Computed values

At the r2SCAN+rVV10 level, a free-standing (-201) film of 6 cation layers cut from β (C2/m) Ga2O3 (indexed on a 12.2 × 3.0 × 5.8 Å cell, at -2% biaxial strain, bare) (remark: not checked against measurements) shows a mean bond length in cation layer 1 (counted from the surface, mean of both faces) of 1.898 Å, a mean bond length in cation layer 2 (counted from the surface, mean of both faces) of 1.916 Å and a mean bond length in cation layer 3 (counted from the surface, mean of both faces) of 1.917 Å. At the scalar-relativistic Hartree-Fock level, the S–Ag pair (neutral atoms, isolated) (zero of energy at infinitely separated atoms, lowest electronic state obtained) (remark: not checked against measurements) shows an interaction energy (0.25 Å apart) of 8066.0 eV, an interaction energy (0.3 Å apart) of 5366.4 eV, an interaction energy (0.35 Å apart) of 3724.3 eV, an interaction energy (0.4 Å apart) of 2603.3 eV, an interaction energy (0.45 Å apart) of 1867.8 eV and an interaction energy (0.5 Å apart) of 1377.3 eV. At the r2SCAN+rVV10 level, CF3 adsorbed on the fluorinated α-Al2O3(0001) surface with a bridging F density of 15.3 nm⁻² (undissociated, 0.73 molecules/nm²) (remark: not checked against measurements) shows an adsorption energy (negative if bound) of -0.21 eV. According to DFT (r2SCAN), one additional H atom incorporated in an amorphous MoN matrix (ground-state site, average across supercells) (remark: a learned potential made the glass) has a distance from H to the nearest host atom of 1.30 Å and a coordination number of H of 2. At the transition-state theory on optB88-vdW//r2SCAN+rVV10 level, bis(ethylcyclopentadienyl)ruthenium adsorbed on a full inhibitor layer of acetylacetone (enol) (bound by Hacac + OH* → C5H7O2* + H2O; 3.0 per nm²), less one molecule per cell, on hydroxylated m-ZrO2(-111) surface (4.5 bridging OH/nm²) (A = 1.33 nm² per cell) (remark: not checked against measurements; the reference layer relaxed to a lower form; with estimated vibrations) shows a Arrhenius activation energy of molecular desorption (250 °C) of 1.02 eV, a log10 of the rate constant of molecular desorption in s⁻¹ (150 °C) of 6.1, a log10 of the rate constant of molecular desorption in s⁻¹ (250 °C) of 8.5 and a log10 of the rate constant of molecular desorption in s⁻¹ (350 °C) of 10.0. According to RPBE//r2SCAN+rVV10, the etch step (*O)3SiH + HF(g) + H2O(g) → (*O)3SiF + H2(g) + H2O(g) (HF replacing H, with H2O as the proton's relay) on α-cristobalite SiO2(101) with 4.9 Si-H per nm² (simulation cell of 1.63 nm²) (remark: r2SCAN+rVV10 missed its lab check on barriers) has an activation barrier (from the adsorbed state) of 1.35 eV, a transition-state energy (relative to the separated reactants) of 1.10 eV and a reverse barrier (from the adsorbed products) of 2.34 eV. According to hybrid DFT (HSE06), interstitial Ru in silicon-I (q = 0, S = 1, ~Td) has a net spin on all the Ru atoms of 1.14 electrons and a net spin on all the Si atoms of 0.86 electrons. According to DFT-LDA, GaN (wurtzite), Ca content 4.17% and Ta content 2.08% of cation sites (unstressed, one Ga45Ca2TaN48 SQS, uniform polarity inversion across the flat-layer hexagonal state) (remark: not checked against measurements) has a switching barrier of 416.8 meV per formula unit, an energy of the reversed state relative to the start, with the dopants left in place of 0.9 meV per formula unit and a spontaneous polarization (half the charge switched along c) of 133.3 μC/cm². At the RPBE ΔSCF on r2SCAN+rVV10 geometries level, a C atom (in C2F3O2; bonded to 2 O and C) of reacted CF3COOH (split into C2F3O2 (on Ti) and H (on N)) on clean TiN(100) slab (at a coverage of 0.86/nm²) (remark: not checked against measurements; other products may be lower) shows a core-level C 1s binding-energy shift (relative to C bonded to 2 O and C in gaseous CF3COOH, after adding the adsorbate-free surface's work function) of -5.94 eV. According to ωB97M-V//ωB97X-D3(BJ), O loss from SiOBr⁺ to give SiBr⁺ in the gas phase (remark: not checked against measurements) has a dissociation energy at 0 K of 3.62 eV. According to CCSD(T)//PBE0-D3(BJ), the gas-phase reaction SiCl(OH)3 → Si(OH)3 + Cl has a bond dissociation enthalpy at 298 K of 491.7 kJ/mol. At the scalar-relativistic LDA level, the Rb–Rh pair (neutral atoms, isolated) (spin-polarized (unrestricted), lowest state found) (remark: unlike r2SCAN's) shows a net number of unpaired spins (0.4 Å apart) of 2. According to HSE06 ΔSCF on r2SCAN+rVV10 geometries, an O atom (bonded to H and O; accepting an H bond from O, donating an H bond to O) of intact adsorbed H2O2 on amorphous HfO2 with 6.7 OH per nm² (coverage 0.84 per nm²) (remark: its lab check passed, but had no case like this; one small patch, and a learned potential made the glass; less sure, as electrons probably drifted into a level that the hole pulls down) has a core-level O 1s binding energy (from the vacuum level of the adsorbate-free surface, calibrated to one measured line) of 538.07 eV and a core-level O 1s binding-energy shift (relative to the substrate's own line) of 3.72 eV. At the r2SCAN+rVV10//rev-vdW-DF2 level, SiF2CH3(a) → SiFCH3(a) + F(a) on the Mo(110) facet (remark: not checked against measurements) shows a reaction energy (each species adsorbed separately) of 0.17 eV. According to HSE06 on r2SCAN geometries, an In atom (bonded to 6 O; 3.61 Å from the defect) at interstitial H (charge +1; as a hydroxyl; nearest metals In at 2.5 Å, In at 2.7 Å, In at 2.7 Å, In at 2.9 Å and Ga at 2.9 Å) in amorphous indium gallium zinc oxide with an atomic ratio of In:Ga:Zn = 3:2:1 (remark: such values missed their lab check, which had only other elements; a learned potential made the glass) has a quadrupole coupling C_Q of ¹¹⁵In of -50 MHz. According to r2SCAN-D4/SMD//B3LYP-D4, the aqueous cleavage of the Si-N bond of Si(NHSiH3)3-NH2 (a cluster model of silicon nitride) by water (helped by NH4⁺) (3 extra explicit H2O, [etchant] = 1 M, associative pathway) (remark: this method missed its lab check; the vibrations don't confirm a saddle) has a Gibbs energy of the first transition state relative to the separated reactants (Si-O forms and H transfer, 25 °C) of 54.7 kJ/mol. According to RPBE on rescaled rev-vdW-DF2 geometries, Ni in place of one Si atom 0.6 Å below the Ni-terminated δ-Ni2Si(100) surface (lattice parameters b < a < c) (remark: the same calculation in rev-vdW-DF2 missed its lab check on pure metals; the clean slab may be magnetic) has a substitution energy (Ni taken from ferromagnetic solid Ni, Si returned to solid Si) of 1.99 eV. According to r2SCAN+rVV10, La-doped wurtzite Zn0.67Mg0.33O with La on 12.5% of cation sites and charge-compensating vacancies on 6.25% of cation sites (stress-free, Zn23Mg16La6O48 SQS supercell, one configuration) has a volume per cation site of 24.57 Å³, a c/a ratio of 1.545 and a mean internal parameter u of 0.4106. At the PBE0-D3(BJ) level, gaseous TiCl3(hmds) (hmds: bis(trimethylsilyl)amido) shows a dipole moment of 4.15 D, a HOMO energy of -7.81 eV, a theoretical HOMO-LUMO gap of 5.05 eV, a zero-point energy of 614.9 kJ/mol, a standard entropy at 298 K of 646 J/(mol K) and a harmonic wavenumber of the strongest infrared band of 908 cm-1. According to harmonic transition-state theory on r2SCAN+rVV10//rev-vdW-DF2, the reaction Ta(N(CH3)2)* + H* → Ta* + HN(CH3)2* on N-terminated ε-TaN(10-11) (remark: the same calculation in rev-vdW-DF2 missed its lab check on barriers; the saddle is only one stage's, and another may be higher; DFT didn't follow the whole path) has a log10 of the forward rate constant in s⁻¹ (200 °C, per site at unit coverages) of -15.4, a log10 of the forward rate constant in s⁻¹ (300 °C, per site at unit coverages) of -10.6, a log10 of the forward rate constant in s⁻¹ (400 °C, per site at unit coverages) of -7.3 and a log10 of the backward rate constant in s⁻¹ (300 °C, per site at unit coverages) of 3.4. At the RPBE//r2SCAN+rVV10 level, the reaction Ti(acac)3* + F* → Ti vacancy + TiF(acac)3(g) at a top Ti atom (originally bonded to 4 O and 2 F) on (101) facet of anatase TiO2, fluorinated with 10.3 F per nm² (surface area of 1.16 nm² per cell) (remark: not checked against measurements; a state may be metastable; crowded by its periodic images) shows a desorption energy of the etch product of -0.80 eV. At the HSE06 on r2SCAN geometries (VASP) level, C on Ga's site at the antiphase boundary on (110) in GaP [F-43m] (after sliding sideways from the ideal structure, charge +1, relative to its site in the bulk) (remark: not checked against measurements; the reference site may not be converged) shows a site energy (0.9 Å from the fault's middle, beside 3 P and 1 Ga) of -0.839 eV and a site energy (2.9 Å from the fault's middle, beside 4 P) of 0.226 eV. At the DFT (r2SCAN) level, Si3Ge (P-4m2) with B on 12.5% of the Ge sites (1.5×10²¹ cm⁻³) (ordered alloy, periodic array of neutral dopants, at the undoped r2SCAN lattice, no spin-orbit coupling) (remark: not checked against measurements) shows an energy of the conduction valley at 0.33 of the way from Γ to Z relative to the band edge (undoped host) of 0.189 eV and a change on doping in the energy of the conduction valley at 0.33 of the way from Γ to Z relative to the band edge of -0.026 eV. According to DFT (r2SCAN), a Zn atom (neighbours O at 1.97, 1.97, 1.98 and 2.11 Å; nearest metal Zn at 2.79 Å; 2.51 Å from the defect) at an O vacancy (charge +2; the missing O was bonded to 1 In and 3 Zn; nearest metals Zn at 1.8 Å, Zn at 2.4 Å, Zn at 2.5 Å, Zn at 2.9 Å and In at 3.2 Å) in amorphous indium gallium zinc oxide with an atomic ratio of In:Ga:Zn = 5:1:6 (remark: such values missed their lab check; a learned potential made the glass) has a quadrupole coupling C_Q of ⁶⁷Zn of 20.5 MHz and a field-gradient asymmetry η of 0.64.